Simulation summary

Compound  Symmetry  Method  Remark  Cell volume per atom [Å³ per atom]
Hg2Mg2Zn2SSe5  Cm  HSE06  -  26
NiCo3Ru  Cmcm  GGA-PBEsol  -  11
TiFeP  P-62m  GGA-PBEsol  -  12
VSn2TaTe5Se3  Pm  rev-vdW-DF2  -  27
TaCo5Cu2  I4/mmm  PET-OMat-S (machine-learned potential)  doubtful: it relaxed to a cell whose proportions differ from the given one's by over 8%  12
Ni4Co8Pd3Pt  P3m1  EAM (force field)  -  12
Sr2Zn4SnSi3  P-4m2  PET-OMAD-S (machine-learned potential)  -  20
ZrS2I2  C2/m  rVV10  -  32